First-principles data

We ran GGA-PBEsol on the band of the antisymmetric Si-N stretch of NH bonded to two Si (mixed with the bend of NH bonded to two Si; Si-F stretch of F bonded to Si; 9 modes per cell) on β-Si3N4(0001) with 6.0 F and 6.0 NH per nm² (supercell cross-section 1.5 nm²) (remark: not checked against measurements) and found that its IIR per cell (E ⊥ surface) is 13 km/mol.
When the band of the rock of CH2 bonded to C and O (mixed with the bend of OH bonded to C and Hf; skeletal bend at OH bonded to C and Hf; the 3rd highest in wavenumber of 3 such; one mode per cell) at the reacting site after the step O-HfCl3* + glycol → O-HfCl2(OCH2CH2OH)* + HCl (earlier: HfCl4 binds at O-H and loses Cl as HCl) on α-cristobalite SiO2(101) with 4.9 single silanols per nm² (1.6 nm² cell) is calculated with GGA-PBEsol (remark: not checked against measurements; another conformer than in r2SCAN+rVV10; the product may have lower forms), the IIR per cell (E ⊥ surface) is 0.2 km/mol.
We ran rev-vdW-DF2 on the band of the rock of CH3 bonded to C (the highest in wavenumber of 3 such; one mode per cell) at the reacting site after the step O-AlMe(OiPr)* + H2O → O-Al(OH)(OiPr)* + CH4 (earlier: AlMe2(OiPr) monomer binds at O-H and loses Me as CH4) on amorphous InGaZnO₄ slab bearing 6.9 OH per square nanometer of surface (supercell cross-section 1.2 nm²) (remark: not checked against measurements; one small patch, and a learned potential made the glass; the product may have lower forms) and found that its IIR per cell (E ⊥ surface) is 0.1 km/mol.
We ran rev-vdW-DF2 on the band of the antisymmetric deformation of CH3 bonded to N (8 modes per cell) at the reacting site after the step SiMe2(NMe2)2 → SiMe2(NMe2)* + NMe2* on bare (1̄11) surface of monoclinic HfO₂ (supercell cross-section 1.3 nm²) (remark: not checked against measurements; the product may have lower forms) and found that its IIR per cell (E ⊥ surface) is 12 km/mol.
We ran r2SCAN+rVV10 on the band of the antisymmetric Si-Cl stretch of Cl bonded to Si (2 modes per cell) at the reacting site after the step SiHCl3(g) → SiCl3* + H* (at the two atoms of one dimer (bare Ge and bare Ge)) on clean Si(001)-(2×1) surface (supercell cross-section 2.4 nm²) (remark: not checked against measurements; the product may have lower forms) and found that its IIR per cell (E ⊥ surface) is 28 km/mol.
When the band of the C-H stretch of CH3 bonded to N (the higher in wavenumber of 2 such; one mode per cell) at the reacting site after the step SiMe3(NMe2) → SiMe3* + NMe2* on Ru(0001)-(2×2)-O (hcp hollow, 1/4 ML) (supercell cross-section 1.0 nm²) is calculated with rev-vdW-DF2 (remark: not checked against measurements; the product may have lower forms), the IIR per cell (E ⊥ surface) is 14 km/mol.